First-principles data

MACE-MPA-0 (machine-learned potential) predicts that LaIrSbO6 in P-31c has a transverse speed of sound in a polycrystal of 2.488 km/s and an elastic Debye temperature of 343.9 K. PET-OMat-S (machine-learned potential) gives TaNb3N4 in C2/m a transverse speed of sound in a polycrystal of 4.234 km/s and an elastic Debye temperature of 633.3 K.